Formula	Symmetry	Functional	Second-order elastic constant C33 [GPa]	Second-order elastic constant C44 [GPa]	Poisson's ratio (Hill)	Polycrystalline P-wave velocity [km s⁻¹]	S-wave velocity of the polycrystalline material [km s⁻¹]	θD from the mean sound velocity [K]
Sc3LaAl8	P3m1	PBEsol	139.1	61.10	0.212	6.735	4.073	503.2